[r2SCAN meta-GGA] Sr3Ga4Sn2 in C2/m: reflectance (450 nm) = 43 %, reflectance (550 nm) = 50 %, reflectance (633 nm) = 48 %, reflectance (650 nm) = 47 %
[r2SCAN meta-GGA] BiRhMg3 in Pm: reflectance (450 nm) = 53 %, reflectance (550 nm) = 55 %, reflectance (633 nm) = 58 %, reflectance (650 nm) = 58 %
[r2SCAN meta-GGA] Pt4PdLa2Si3 in P-4m2: reflectance (450 nm) = 45 %, reflectance (550 nm) = 50 %, reflectance (633 nm) = 49 %, reflectance (650 nm) = 49 %
[r2SCAN meta-GGA] PdCo in Pmma: reflectance (450 nm) = 61 %, reflectance (550 nm) = 64 %, reflectance (633 nm) = 67 %, reflectance (650 nm) = 66 %